compound & system & theory & remark & average bond length d$_{avg}$ in cation layer 1 counted from the face on the positive side of the polarization [angstrom] & average bond length d$_{avg}$ in cation layer 2 counted from the face on the positive side of the polarization [angstrom] & average bond length d$_{avg}$ in cation layer 3 counted from the face on the positive side of the polarization [angstrom] & average bond length d$_{avg}$ in cation layer 4 counted from the face on the positive side of the polarization [angstrom] & average bond length d$_{avg}$ in cation layer 5 counted from the face on the positive side of the polarization [angstrom] & average bond length d$_{avg}$ in cation layer 6 counted from the face on the positive side of the polarization [angstrom] \\
\hline
polar o-phase (Pca21) ZrO$_{2}$ (001) film with 6 layers of metal ions and vacuum on both sides & bulk P ∥ c, 1×2 cell, 1 × [F⁻(ads) on the +P face, substitutional F_O on the −P face] per 53 Å² cell & r²SCAN+rVV10 & not checked against measurements & 2.074 & 2.147 & 2.136 & 2.157 & 2.159 & 2.066 \\